Calculated properties

crystal & symmetry & case & theory & remark & result \\
\hline
InSc₆YN₈ & P4/mmm, No. 123 & neutral vacancy on the scandium sublattice (V_Sc) (site 2 of 3), periodic cell with 32 atoms & AK13 & doubtful: the moment doesn't fit the electron count, so bands are partly filled on this k-mesh & computed largest energy gap near the Fermi level 0.794 eV; computed energy of the lowest unoccupied state relative to the highest occupied state 0.000 eV \\
Rb₂P₂MnS₆(010) surface & P2₁/c, No. 14 & 18.3 Å thick & GAM & - & EA 2.5 eV \\